Simulation summary

Compound & Space group & Case & Theory & Relative contribution of acoustic modes to the resistivity of holes, to the nearest 5% [%] & Hole density-of-states effective mass (HSE06 bands) [mₑ] \\
\hline
Ba3BiN & No. 194 & carriers: holes & PBEsol, with HSE06's band energies & 0.00 & 0.37 \\
LiAl3GeSb2 & P3m1 & carriers: holes & PBEsol, with HSE06's band energies & 15 & 0.38 \\
2H-SnS2 & P-3m1 & carriers: holes & PBEsol, with HSE06's band energies & 40 & 4.73 \\
chalcopyrite ZnSiN2 & - & carriers: holes & PBEsol, with HSE06's band energies & 15 & 2.83 \\